CH₃C(C)C(CC)CHCHCC* dissociation into CH₃C(C)C(C)CHCHCC* and C* on Ru(0001) | harmonic transition-state theory on RPBE//rev-vdW-DF2 | log10 of the forward rate constant in s⁻¹ (200 °C): 7.4 | log10 of the forward rate constant in s⁻¹ (300 °C): 8.5 | log10 of the forward rate constant in s⁻¹ (400 °C): 9.2 | log10 of the backward rate constant in s⁻¹ (300 °C, per site at unit coverages): 1.5
2H-molybdenum disulfide, interstitial chromium | DD-RSH-CAM (remark: a lower state may be missing; this method missed its lab check on levels) | zero phonon line (electron capture at charge +2): 0.97 eV | relaxation energy (electron capture at charge +2): 0.05 eV | emission peak if radiative (electron capture at charge +2): 0.92 eV | emission width at 300 K (electron capture at charge +2): 0.12 eV
model 2 of the SiO₂/Si₃N₄ interface, Si dangling bond (backed by three N) (charge -1; 5.4 Å into the amorphous Si3N4 from the interface; nearest its centre are Si at 0.0 Å, N at 1.7 Å and N at 1.7 Å) in a stack | PBEsol on HSE06 geometries (remark: atoms' shifts narrowly missed their lab check; one small model of the interface; the defect has rebonded away from its first site) | initial-state Si 2p binding-energy shift caused by the defect (one atom 3.0 Å from the defect's centre, the lower in value of 2 sorts there): -0.25 eV | initial-state Si 2p binding-energy shift caused by the defect (one atom 3.0 Å from the defect's centre, the higher in value of 2 sorts there): -0.19 eV | initial-state Si 2p binding-energy shift caused by the defect (one atom 3.1 Å from the defect's centre): -0.13 eV | initial-state N 1s binding-energy shift caused by the defect (one atom 3.2 Å from the defect's centre, the lower in value of 2 sorts there): -0.55 eV | initial-state N 1s binding-energy shift caused by the defect (one atom 3.2 Å from the defect's centre, the higher in value of 2 sorts there): -0.21 eV | initial-state N 1s binding-energy shift caused by the defect (mean over 2 atoms 3.3 Å from the defect's centre): -0.46 eV
dissociative ionization of gaseous IrF by electron impact to give Ir + F⁺ + 2 e⁻ | ωB97M-V//ωB97X-D3(BJ) (remark: not checked against measurements; includes a large, rough spin-orbit shift) | thermochemical threshold energy at 0 K: 21.60 eV
Ta₂O₅ (amorphous) contacted on both sides by TiN(001), Ti atom (bonded to 5 N at 2.05 to 2.15 Å and 1 O at 2.21 Å; in the electrode's outer plane) in a stack | DFT (r2SCAN) (remark: one small model of the interface) | Bader charge of Ti (ground state): 1.92 e
NbPSe [Immm, No. 71], r2SCAN-optimized geometry with lattice parameters a < b < c | LAK + Boltzmann transport with a constant mean free path (remark: the same calculation in r2SCAN missed its lab check; a component's sign depends on the scattering that is assumed; so anisotropic that a polycrystal's value can lie far from the mean) | ordinary weak-field Hall coefficient at 295 K (negative if electron-like) (field along a): -2.21 ×10⁻¹⁰ m³/C | ordinary weak-field Hall coefficient at 295 K (negative if electron-like) (field along b): -11.4 ×10⁻¹⁰ m³/C | ordinary weak-field Hall coefficient at 295 K (negative if electron-like) (field along c): -4.90 ×10⁻¹⁰ m³/C | ordinary weak-field Hall coefficient at 295 K (negative if electron-like) (averaged over directions): -6.16 ×10⁻¹⁰ m³/C
B at the Rh/TiN coincidence phase boundary with (111) planes facing each other and Ti-terminated TiN, interfacial solute density of one atom per 1.00 nm², 16:13 surface cells in coincidence at 13.9°, TiN side strained by -0.4% and -0.4% | DFT (r2SCAN) (remark: this method missed its lab check; an idealized interface, with no sites tried inside the TiN; the conductor would break within itself first) | Rice-Wang change in the work of separation per solute atom (negative if embrittling) (solute on the Rh fracture surface): -0.06 eV | change in the work of separation per area (solute on the Rh fracture surface): -0.01 J/m²
the gas-phase reaction AlH2Ph → AlH2 + Ph | PBE0-D3(BJ) (remark: not checked against measurements) | bond dissociation enthalpy at 298 K: 373.4 kJ/mol | reaction entropy at 298 K and 1 bar: 164 J/(mol K)
gaseous RhMeCl⁺, triplet, cation of: chloro(methyl)rhodium | ωB97X-D3(BJ) | Rh-C distance: 1.984 Å | Rh-Cl distance: 2.137 Å | C-Rh-Cl angle: 96 degrees
borophosphosilicate glass (BPSG) with 3 B and 2 P atoms per 14 Si atoms (Si₂₈B₆P₄O₇₅ cell), reaction P-O + H2O → P-OH + H-O of one molecule with one P-O bond, single representative site, bond length 1.56 Å, bond angle 147° at the leaving O, nearest neighbors 4 O for the attacked P and 1 P and 1 Si for the leaving O | r2SCAN+rVV10 (remark: this method missed its lab check on reaction energies; the glass is a bond-switching model) | reaction energy (from the free gas and the empty glass, negative if favourable): -0.53 eV
gas-phase dissociation SnH3(OSiMe3) → SnH3 + OSiMe3 | ωB97M-V//ωB97X-D3(BJ) (remark: not checked against measurements) | bond dissociation energy at 0 K: 4.03 eV
scission of surface-bound CCCCC into surface-bound CCC and C2 on the Ni/Si termination of NiSi(111) | RPBE//rev-vdW-DF2 (remark: not checked against measurements; the surface itself rearranges) | reaction energy (each species adsorbed separately): -0.30 eV
hydroxylated wurtzite ZnO(0001), with 5.6 bridging OH per nm², reaction O-H* + GaCl3 → O-GaCl2* + HCl (first ligand exchange), 1.08 nm² cell | r2SCAN+rVV10 (remark: the polar slab has an unscreened field; the saddle may be that of another motion) | zero-point correction to the activation barrier (from an intermediate): -0.14 eV | zero-point correction to the transition-state energy (relative to the separated reactants): -0.06 eV
gas-phase reaction Ge(NH2)(NMe2)3 → Ge(NMe2)3 + NH2 | ωB97M(2)//PBE0-D3(BJ) (remark: not checked against measurements) | bond dissociation enthalpy at 298 K: 365.9 kJ/mol
Co(iPr-amd)2 adsorbed on Co/Si-terminated CoSi2(110), iPr-amd: N,N'-diisopropylacetamidinate | rev-vdW-DF2 | zero-point energy change on adsorption: 0.04 eV | net Bader charge on the adsorbate: -0.37 e | work function change on adsorption (one adsorbate per 1.62 nm²): -1.29 eV | highest harmonic wavenumber of the adsorbate: 3044 cm-1
the gas-phase reaction Si(OMe)3(OSiMe3) → Si(OMe)3 + OSiMe3 | ωB97M(2)//PBE0-D3(BJ) (remark: not checked against measurements) | bond dissociation enthalpy at 298 K: 602.8 kJ/mol